DFT results

We ran r²SCAN on an O atom (bonded to 3 Ga; 3.08 Å from the defect) at interstitial H (charge -1; as H on metal; nearest metals Ga at 1.5 Å, In at 2.7 Å, Ga at 2.8 Å, Ga at 3.5 Å and Ga at 3.6 Å) in amorphous oxide of In and Ga in the atomic ratio 1:2 (remark: not checked against measurements; a learned potential made the glass; usually not the lowest form at this charge; includes a lasting rearrangement of the glass; without the cell's charged background, about 0.2 eV higher per unit of positive charge; with the core hole its sign may differ) and found that its O 1s binding energy shift without final-state effects, relative to the O average in the defect-free film is 0.02 eV and its initial-state O 1s core-level binding energy shift relative to the same atom in the defect-free structure is -0.20 eV. We ran r²SCAN on an O atom (bonded to 3 In and 1 Zn; 3.05 Å from the defect) at an O vacancy (charge +2; the missing O was bonded to 2 In and 1 Ga; nearest metals Ga at 2.2 Å, In at 2.3 Å, In at 2.4 Å, Zn at 3.0 Å and In at 3.0 Å) in amorphous In-Ga-Zn oxide (In:Ga:Zn = 4:1:1) (remark: not checked against measurements; a learned potential made the glass; includes a lasting rearrangement of the glass; without the cell's charged background, about 0.2 eV higher per unit of positive charge; with the core hole its sign may differ) and found that its O 1s binding energy shift without final-state effects, relative to the O average in the defect-free film is 0.57 eV and its initial-state O 1s core-level binding energy shift relative to the same atom in the defect-free structure is 0.24 eV. We ran r²SCAN on an O atom (bonded to 2 In and 1 Ga; 3.55 Å from the defect) at an O vacancy (charge +2; the missing O was bonded to 2 In and 1 Ga; nearest metals Ga at 2.1 Å, In at 2.2 Å, In at 2.3 Å, In at 3.2 Å and Zn at 3.3 Å) in a-In–Ga–Zn–O with cation ratio In:Ga:Zn = 3:1:1 (remark: not checked against measurements; a learned potential made the glass; includes a lasting rearrangement of the glass; without the cell's charged background, about 0.2 eV higher per unit of positive charge; with the core hole its sign may differ) and found that its O 1s binding energy shift without final-state effects, relative to the O average in the defect-free film is -0.39 eV and its initial-state O 1s core-level binding energy shift relative to the same atom in the defect-free structure is -0.45 eV. When an O atom (bonded to 1 In and 3 Zn; to 4 Zn without the defect; 2.11 Å from the defect) at an O vacancy (charge +2; the missing O was bonded to 1 In and 3 Zn; nearest metals Zn at 1.6 Å, Zn at 2.2 Å, Zn at 2.2 Å, In at 3.2 Å and In at 3.3 Å) in amorphous In-Zn oxide (In:Zn = 1:2) is calculated with r²SCAN (remark: not checked against measurements; a learned potential made the glass; includes a lasting rearrangement of the glass; without the cell's charged background, about 0.2 eV higher per unit of positive charge; with the core hole its sign may differ), the O 1s binding energy shift without final-state effects, relative to the O average in the defect-free film is 0.04 eV and the initial-state O 1s core-level binding energy shift relative to the same atom in the defect-free structure is 0.29 eV. When an O atom (bonded to 4 Zn; 1.80 Å from the defect) at interstitial H (charge -1; as a hydroxyl; nearest metals Zn at 2.5 Å, Zn at 2.5 Å, Zn at 2.6 Å, Zn at 2.7 Å and In at 2.9 Å) in amorphous oxide of In and Zn in the atomic ratio 1:5 is calculated with r²SCAN (remark: not checked against measurements; a learned potential made the glass; it may ionize in a larger cell; metals trap two of the electrons, and in HSE06 such forms are almost never as stable as charge +1; includes a lasting rearrangement of the glass; without the cell's charged background, about 0.2 eV higher per unit of positive charge; with the core hole its sign may differ), the O 1s binding energy shift without final-state effects, relative to the O average in the defect-free film is 0.13 eV and the initial-state O 1s core-level binding energy shift relative to the same atom in the defect-free structure is 0.13 eV. We ran r²SCAN on an O atom (bonded to 2 Ga and 1 Zn; 3.38 Å from the defect) at interstitial H (charge -1; as a hydroxyl; nearest metals Zn at 2.2 Å, Zn at 2.4 Å, Ga at 2.5 Å, Ga at 3.0 Å and Ga at 3.0 Å) in amorphous Ga-Zn oxide (Ga:Zn = 1:1) (remark: not checked against measurements; a learned potential made the glass; metals trap two of the electrons; includes a lasting rearrangement of the glass; without the cell's charged background, about 0.2 eV higher per unit of positive charge; with the core hole its sign may differ) and found that its O 1s binding energy shift without final-state effects, relative to the O average in the defect-free film is -0.27 eV and its initial-state O 1s core-level binding energy shift relative to the same atom in the defect-free structure is 0.04 eV. We ran r²SCAN on an O atom (bonded to 4 Ga; 3.93 Å from the defect) at interstitial H (charge -1; as a hydroxyl; nearest metals Ga at 2.2 Å, Ga at 2.4 Å, In at 2.7 Å, In at 3.0 Å and Ga at 3.2 Å) in amorphous oxide of In and Ga in the atomic ratio 1:5 (remark: not checked against measurements; a learned potential made the glass; metals trap two of the electrons, and in HSE06 such forms are almost never as stable as charge +1; includes a lasting rearrangement of the glass; without the cell's charged background, about 0.2 eV higher per unit of positive charge; with the core hole its sign may differ) and found that its O 1s binding energy shift without final-state effects, relative to the O average in the defect-free film is 0.35 eV and its initial-state O 1s core-level binding energy shift relative to the same atom in the defect-free structure is -0.05 eV. We ran r²SCAN on an O atom (bonded to 3 In; 3.52 Å from the defect) at an O vacancy (charge +2; the missing O was bonded to 2 In and 1 Zn; nearest metals Zn at 2.3 Å, In at 2.3 Å, In at 2.5 Å, Zn at 3.0 Å and Zn at 3.1 Å) in amorphous oxide of In and Zn in the atomic ratio 5:1 (remark: not checked against measurements; a learned potential made the glass; without the cell's charged background, about 0.2 eV higher per unit of positive charge; with the core hole its sign may differ) and found that its O 1s binding energy shift without final-state effects, relative to the O average in the defect-free film is -0.43 eV and its initial-state O 1s core-level binding energy shift relative to the same atom in the defect-free structure is 0.13 eV. We ran r²SCAN on an O atom (bonded to 1 In, 1 Ga and 1 Zn; 3.94 Å from the defect) at an O vacancy (charge +2; the missing O was bonded to 4 Zn; nearest metals Zn at 2.3 Å, Zn at 2.4 Å, Zn at 2.4 Å, Zn at 3.3 Å and Zn at 3.4 Å) in amorphous InGaZnO4 (remark: not checked against measurements; a learned potential made the glass; without the cell's charged background, about 0.2 eV higher per unit of positive charge; with the core hole its sign may differ) and found that its O 1s binding energy shift without final-state effects, relative to the O average in the defect-free film is -0.58 eV and its initial-state O 1s core-level binding energy shift relative to the same atom in the defect-free structure is 0.15 eV. When interstitial H (charge -1; with two electrons trapped on metals) in amorphous oxide of Ga and Zn in the atomic ratio 1:2 is calculated with r²SCAN (remark: not checked against measurements; a learned potential made the glass; without the cell's charged background, about 0.2 eV higher per unit of positive charge; with the core hole its sign may differ; some sites may ionize in a larger cell; some sites aren't minima in HSE06; most sites include a lasting rearrangement of the glass; most sites are probably less stable than at charge +1), the mean of 32 per-site averages of the initial-state O 1s XPS binding energy shift for non-hydroxyl oxygen within 4 Å of the defect, with respect to the same atoms in its absence is -0.04 eV, the initial-state O 1s binding energy shift (averaged over non-hydroxyl O within 4 Å of the defect, relative to the same atoms in the defect-free structure, minimum of 32 sites) is -0.30 eV and the initial-state O 1s BE shift (avg. over non-OH O within 4 Å of the defect vs. same atoms without it, max. of 32 sites) is 0.22 eV. We ran r²SCAN on an O atom (bonded to 2 Ga and 1 Zn; to 3 Ga and 1 Zn without the defect; 2.68 Å from the defect) at an O vacancy (charge 0; the missing O was bonded to 1 In, 1 Ga and 1 Zn; nearest metals In at 2.3 Å, Zn at 2.3 Å, Ga at 2.6 Å, Ga at 2.6 Å and Zn at 3.2 Å) in a-In–Ga–Zn–O with cation ratio In:Ga:Zn = 1:4:1 (remark: not checked against measurements; a learned potential made the glass; it may ionize in a larger cell; includes a lasting rearrangement of the glass; with the core hole its sign may differ) and found that its O 1s binding energy shift without final-state effects, relative to the O average in the defect-free film is -0.05 eV and its initial-state O 1s core-level binding energy shift relative to the same atom in the defect-free structure is 0.11 eV. We ran r²SCAN on an O atom (bonded to 3 Ga and 1 Zn; to 2 Ga and 2 Zn without the defect; 2.42 Å from the defect) at an O vacancy holding one H (charge +1; as H on metal; the missing O was bonded to 3 Ga; nearest metals Ga at 1.8 Å, Ga at 1.9 Å, Ga at 2.8 Å, Ga at 3.5 Å and Ga at 3.7 Å) in amorphous oxide of Ga and Zn in the atomic ratio 2:1 (remark: not checked against measurements; a learned potential made the glass; includes a lasting rearrangement of the glass; without the cell's charged background, about 0.2 eV higher per unit of positive charge; with the core hole its sign may differ) and found that its O 1s binding energy shift without final-state effects, relative to the O average in the defect-free film is 0.10 eV and its initial-state O 1s core-level binding energy shift relative to the same atom in the defect-free structure is 0.15 eV. We ran r²SCAN on an O atom (bonded to 1 Ga and 3 Zn; 3.47 Å from the defect) at interstitial H (charge +1; as a hydroxyl; nearest metals Zn at 2.4 Å, Zn at 2.4 Å, Zn at 2.5 Å, Zn at 2.6 Å and Zn at 2.8 Å) in amorphous oxide of Ga and Zn in the atomic ratio 1:5 (remark: not checked against measurements; a learned potential made the glass; includes a lasting rearrangement of the glass; without the cell's charged background, about 0.2 eV higher per unit of positive charge; with the core hole its sign may differ) and found that its O 1s binding energy shift without final-state effects, relative to the O average in the defect-free film is 0.33 eV and its initial-state O 1s core-level binding energy shift relative to the same atom in the defect-free structure is -0.07 eV. We ran r²SCAN on an O atom (bonded to 1 In and 2 Ga; 2.97 Å from the defect) at an O vacancy with one H 2.5 Å away (charge -1; as H on metal; the missing O was bonded to 2 Ga and 1 Zn; the metals nearest to the vacant site are Ga at 1.4 Å, Zn at 1.6 Å, Ga at 2.9 Å, Ga at 3.4 Å and Zn at 3.4 Å) in a-In–Ga–Zn–O with cation ratio In:Ga:Zn = 2:3:1 (remark: not checked against measurements; a learned potential made the glass; metals trap two of the electrons, and in HSE06 such forms are almost never as stable as charge +1; without the cell's charged background, about 0.2 eV higher per unit of positive charge; with the core hole its sign may differ) and found that its O 1s binding energy shift without final-state effects, relative to the O average in the defect-free film is -0.61 eV and its initial-state O 1s core-level binding energy shift relative to the same atom in the defect-free structure is -0.39 eV. When an O atom (bonded to 1 In, 1 Ga and 1 Zn; 2.72 Å from the defect) at an O vacancy (charge 0; the missing O was bonded to 1 In, 2 Ga and 1 Zn; nearest metals In at 1.6 Å, Ga at 1.6 Å, Ga at 2.7 Å, Zn at 3.1 Å and Ga at 3.2 Å) in a-In–Ga–Zn–O with cation ratio In:Ga:Zn = 3:2:1 is calculated with r²SCAN (remark: not checked against measurements; a learned potential made the glass; the structure isn't a minimum in HSE06; with the core hole its sign may differ), the O 1s binding energy shift without final-state effects, relative to the O average in the defect-free film is -0.37 eV and the initial-state O 1s core-level binding energy shift relative to the same atom in the defect-free structure is 0.00 eV. We ran r²SCAN on an O atom (bonded to 3 In; 3.65 Å from the defect) at an O vacancy (charge +2; the missing O was bonded to 4 In; nearest metals In at 2.3 Å, In at 2.5 Å, In at 2.5 Å, In at 2.7 Å and In at 3.7 Å) in amorphous-phase In$_{2}$O$_{3}$ (remark: not checked against measurements; a learned potential made the glass; without the cell's charged background, about 0.2 eV higher per unit of positive charge; with the core hole its sign may differ) and found that its O 1s binding energy shift without final-state effects, relative to the O average in the defect-free film is -0.11 eV and its initial-state O 1s core-level binding energy shift relative to the same atom in the defect-free structure is -0.07 eV. We ran r²SCAN on an O atom (bonded to 2 In, 1 Ga and 1 Zn; 2.86 Å from the defect) at an O vacancy holding one H (charge +1; as H on metal; the missing O was bonded to 2 Ga and 1 Zn; nearest metals Ga at 1.7 Å, Zn at 2.1 Å, Ga at 2.8 Å, Zn at 2.9 Å and In at 3.4 Å) in a-In–Ga–Zn–O with cation ratio In:Ga:Zn = 2:1:2 (remark: not checked against measurements; a learned potential made the glass; includes a lasting rearrangement of the glass; without the cell's charged background, about 0.2 eV higher per unit of positive charge; with the core hole its sign may differ) and found that its O 1s binding energy shift without final-state effects, relative to the O average in the defect-free film is -0.25 eV and its initial-state O 1s core-level binding energy shift relative to the same atom in the defect-free structure is 0.17 eV. We ran r²SCAN on an O atom (bonded to 3 Ga; 3.16 Å from the defect) at an O vacancy holding one H (charge +1; as H on metal; the missing O was bonded to 3 Ga; nearest metals Ga at 1.9 Å, Ga at 2.2 Å, Ga at 2.2 Å, Ga at 3.2 Å and Ga at 3.4 Å) in amorphous Ga2O3 (remark: not checked against measurements; a learned potential made the glass; without the cell's charged background, about 0.2 eV higher per unit of positive charge; with the core hole its sign may differ) and found that its O 1s binding energy shift without final-state effects, relative to the O average in the defect-free film is -0.16 eV and its initial-state O 1s core-level binding energy shift relative to the same atom in the defect-free structure is 0.12 eV. When an O atom (bonded to 3 In and 1 Zn; 3.09 Å from the defect) at an O vacancy (charge +2; the missing O was bonded to 3 In; nearest metals In at 2.4 Å, In at 2.5 Å, Zn at 2.8 Å, In at 3.2 Å and In at 3.4 Å) in amorphous oxide of In and Zn in the atomic ratio 2:1 is calculated with r²SCAN (remark: not checked against measurements; a learned potential made the glass; without the cell's charged background, about 0.2 eV higher per unit of positive charge; with the core hole its sign may differ), the O 1s binding energy shift without final-state effects, relative to the O average in the defect-free film is 0.61 eV and the initial-state O 1s core-level binding energy shift relative to the same atom in the defect-free structure is 0.19 eV. When an O atom (of a hydroxyl; neighbours Ga at 1.94 Å (which has 6 O), In at 2.09 Å (4 O); H at 1.002 Å; 1.0 Å from the defect) at interstitial H (charge -1; as a hydroxyl; nearest metals Ga at 2.3 Å, In at 2.6 Å, In at 2.7 Å, Ga at 2.7 Å and Ga at 2.7 Å) in amorphous In-Ga oxide (In:Ga = 1:1) is calculated with r²SCAN (remark: not checked against measurements; a learned potential made the glass; metals trap two of the electrons, and in HSE06 such forms are almost never as stable as charge +1; includes a lasting rearrangement of the glass; without the cell's charged background, about 0.2 eV higher per unit of positive charge; with the core hole its sign may differ), the O 1s binding energy shift without final-state effects, relative to the O average in the defect-free film is -0.24 eV and the initial-state O 1s core-level binding energy shift relative to the same atom in the defect-free structure is 0.25 eV. When an O atom (bonded to 2 In and 1 Ga; 3.07 Å from the defect) at an O vacancy (charge 0; the missing O was bonded to 2 In and 2 Zn; nearest metals In at 1.8 Å, In at 1.9 Å, Zn at 2.0 Å, Zn at 2.6 Å and Ga at 3.7 Å) in a-In–Ga–Zn–O with cation ratio In:Ga:Zn = 5:1:6 is calculated with r²SCAN (remark: not checked against measurements; a learned potential made the glass; with the core hole its sign may differ), the O 1s binding energy shift without final-state effects, relative to the O average in the defect-free film is 0.30 eV and the initial-state O 1s core-level binding energy shift relative to the same atom in the defect-free structure is 0.01 eV. When an O atom (bonded to 2 Ga and 1 Zn; 2.96 Å from the defect) at interstitial H (charge -1; as H on metal; nearest metals Zn at 1.8 Å, In at 2.0 Å, Zn at 2.0 Å, Ga at 3.1 Å and Zn at 3.6 Å) in a-In–Ga–Zn–O with cation ratio In:Ga:Zn = 1:3:2 is calculated with r²SCAN (remark: not checked against measurements; a learned potential made the glass; usually not the lowest form at this charge; includes a lasting rearrangement of the glass; without the cell's charged background, about 0.2 eV higher per unit of positive charge; with the core hole its sign may differ), the O 1s binding energy shift without final-state effects, relative to the O average in the defect-free film is 0.17 eV and the initial-state O 1s core-level binding energy shift relative to the same atom in the defect-free structure is 0.08 eV. We ran r²SCAN on an O atom (bonded to 3 In and 1 Zn; 2.83 Å from the defect) at an O vacancy (charge 0; the missing O was bonded to 2 In and 2 Zn; nearest metals In at 1.4 Å, Zn at 1.7 Å, In at 2.6 Å, Zn at 2.7 Å and Zn at 3.0 Å) in amorphous oxide of In and Zn in the atomic ratio 1:1 (remark: not checked against measurements; a learned potential made the glass; it may ionize in a larger cell; with the core hole its sign may differ) and found that its O 1s binding energy shift without final-state effects, relative to the O average in the defect-free film is 0.19 eV and its initial-state O 1s core-level binding energy shift relative to the same atom in the defect-free structure is 0.07 eV. We ran r²SCAN on an O atom (bonded to 1 In, 1 Ga and 2 Zn; 3.62 Å from the defect) at an O vacancy holding one H (charge -1; as H on metal; the missing O was bonded to 2 Ga and 1 Zn; nearest metals Ga at 1.4 Å, Ga at 2.1 Å, Zn at 2.6 Å, Ga at 2.9 Å and Ga at 3.1 Å) in a-In–Ga–Zn–O with cation ratio In:Ga:Zn = 1:2:1 (remark: not checked against measurements; a learned potential made the glass; it may ionize in a larger cell; metals trap two of the electrons, and in HSE06 such forms are almost never as stable as charge +1; without the cell's charged background, about 0.2 eV higher per unit of positive charge; with the core hole its sign may differ) and found that its O 1s binding energy shift without final-state effects, relative to the O average in the defect-free film is -0.05 eV and its initial-state O 1s core-level binding energy shift relative to the same atom in the defect-free structure is 0.06 eV. When an O atom (bonded to 2 Ga and 1 Zn; 3.27 Å from the defect) at an O vacancy holding two H (charge +2; as one H on metal and a hydroxyl; the missing O was bonded to 3 Ga; nearest metals Ga at 1.8 Å, Ga at 1.8 Å, Ga at 2.5 Å, Ga at 3.3 Å and Ga at 3.4 Å) in amorphous oxide of Ga and Zn in the atomic ratio 5:1 is calculated with r²SCAN (remark: not checked against measurements; a learned potential made the glass; without the cell's charged background, about 0.2 eV higher per unit of positive charge; with the core hole its sign may differ), the O 1s binding energy shift without final-state effects, relative to the O average in the defect-free film is -0.28 eV and the initial-state O 1s core-level binding energy shift relative to the same atom in the defect-free structure is 0.18 eV.